| Formula | Space group | Case | Theory | Remark | Result | lab value |
|---|---|---|---|---|---|---|
| Fe₂Pd₃Ni₃ | Pmmm | (001) biaxial strain, ε = -2% | mBEEF | - | net magnetic moment 1.2 μB per atom | - |
| NaHCl₂ | Pnnm | - | evGW0@r2SCAN | - | theoretical smallest direct gap 8.937 eV | - |
| NbV₇C₈ | P3m1 | - | DFT (LDA) | - | density of states within about 0.4 eV of the Fermi level 0.674 states/eV per atom | - |
| TiSe | P6̄m2 | - | RPA@r2SCAN | doubtful: it includes the strain energy of another functional's geometry | formation energy -1.3 eV per atom | TiSe (phase not stated): formation enthalpy = -222 kJ/mol, or -1.15 eV/atom (298.15 K, provisional value, uncertainty 42 kJ/mol, phase homogeneity range uncertain, calorimetry) |
| PdCu₂Li₂ | R3̄m | - | DFT-PBEsol | - | density of states within about 0.2 eV of the Fermi level 0.264 states/eV per atom | - |
| CN6O | Pnma | at 3 GPa | HSE06+D3(BJ) | - | onset of strong absorption (10 per μm) 4.775 eV; reflectance at 589 nm 10.95 %; refractive index at 589 nm 1.989; extinction coefficient at 589 nm 0.000; refractive index at 193 nm 1.225; extinction coefficient at 193 nm 0.568 | - |
| CoNiSi₂ | P2₁ | (010) biaxial strain, ε = +1.2% | DFT-r2SCAN | - | energy relative to the unstrained cell 3.339 meV/atom; mean in-plane stress, positive in tension 4.340 GPa | - |
| RbCuMnTe₂ | I4̄m2 | - | SCAN+rVV10 | - | volume 28 Å³ per atom | - |
| RbCuC₂ | P4₂/mmc | - | PBEsol+D3 | doubtful | hole mass (harmonic mean over directions) 1.046 m_e | - |
| MnNi₅ | Cmmm | - | DFT-PBEsol | - | density of states within about 0.2 eV of the Fermi level 1.177 states/eV per atom; spin polarisation near the Fermi level -20.23 %; largest spin moment on one atom 3.064 μB | - |
| K₂Sb₂SSe₃ | P1 | - | DFT-PBEsol | - | hole mass (harmonic mean over directions) 1.035 m_e | - |
| ScGaAl₂O₆ | P3̄m1 | +3% strain applied along the [0001] axis | PET-OMat-S (machine-learned potential) | - | energy relative to the unstrained cell 7.412 meV/atom; uniaxial stress, positive in tension 7.582 GPa | - |
| Ag₄In₄Se₅S₃ | P1 | (001) biaxial strain, ε = -2% | DFT-r2SCAN | - | volume 26 Å³ per atom | - |
| Mo₈Cr | I4/mmm | - | MACE-MPA-0 (machine-learned potential) | - | lowest optical phonon at the zone centre (negative if imaginary) 132.6 cm⁻¹ | - |
| NaAlSe₂ | I4̄2d | - | DFT-r2SCAN | - | hole mass (harmonic mean over directions) 0.639 m_e | - |
| Sn2CoN2 | I4/mmm | - | DFT-PBEsol | - | density 7.778 g/cm³; mean distance to the nearest neighbour 1.995 Å; lattice constant a 3.498 Å; lattice constant c 11.32 Å; mean distance from the Sn site to its 5 nearest neighbours 2.436 Å | - |
| ordered Ba₀.₂₅Ca₀.₇₅S | P4/mmm | - | SevenNet-l3i5 (machine-learned potential) | without LO-TO splitting | highest zone-center phonon frequency 278 cm⁻¹ | - |
| InGaAl2N4 | C2/m | - | r2SCAN+rVV10 | - | mean electron effective mass 0.35 electron masses | - |
| Cs₂HfClBr₅ | I4mm | - | DFT-r2SCAN | - | volume 36 Å³ per atom | - |
| Zr₃FeCu | Fmmm | - | PET-OMat-S (machine-learned potential) | - | bulk modulus 101 GPa | - |
| La2Pt8P | Amm2 | - | PET-OMAD-S (machine-learned potential) | without LO-TO splitting | highest zone-center phonon frequency 431 cm⁻¹ | - |
| LaTaN2O | P4mm | - | WC | doubtful | hole mass (harmonic mean over directions) 0.874 m_e | - |
| Fe₆Cu₃PdMn₂ | P4/mmm | - | DFT-PBEsol | doubtful | volume 11 Å³ per atom | - |
| CClSb | I4mm | under an applied pressure of 1.5 GPa | r2SCAN+D3(BJ) | - | elastic constant C44 -3.66 GPa | - |
| Rb2PbBr2I2 | I4/mmm | - | HSEsol | - | theoretical band gap 2.6 eV | - |
| WCo₂Ni | I4/mmm | under an applied pressure of 5 GPa | PET-OMat-S (machine-learned potential) | - | volume 12 Å³ per atom | - |
| PuCo₂Si₂ | Fmmm | +2.25% strain applied along the [100] axis | DFT-HSE06 | - | density of states within about 0.4 eV of the Fermi level 0.263 states/eV per atom; largest spin moment on one atom 4.717 μB | - |
| MgIn₂HfN₄ | P2/m | - | DFT (LDA) | doubtful: it includes the strain energy of another functional's geometry | formation energy -0.8 eV per atom | - |
| LiVRhTl | F4̄3m | lattice parameters set to LiTaRhTl values | DFT-HSE06 | doubtful | hole mass (harmonic mean over directions) 0.486 m_e | - |
| MgCd3Zn2Se6 | Cm | -1.5% biaxial strain in the (001) plane | sX-LDA | - | theoretical smallest direct gap 1.690 eV | - |
| SnPt₂S₃Se₃ | P3m1 | (0001) biaxial strain, ε = -0.8% | EV93 | - | theoretical smallest direct gap 1.189 eV | - |
| BaSr₃Cd₄Bi₄S₂ | Amm2 | under an applied pressure of 1.5 GPa | PET-OMAD-S (machine-learned potential) | - | volume 30 Å³ per atom | - |